Calculated properties

zinc-blende boron nitride, at 3 GPa by DFT-PBE => lattice constant a 3.616 Å, density 3.486 g/cm³, mean distance to the nearest neighbour 1.566 Å, shortest distance from N to its first shell of neighbours 1.566 Å, longest distance from N to its first shell of neighbours 1.566 Å, change in volume -0.790 % [experiment: BN (cubic (β), F-43m) at ambient pressure: density 3480 kg/m³; BN (zincblende, F-43m) at ambient pressure: a = 3.615 Å (298 K)]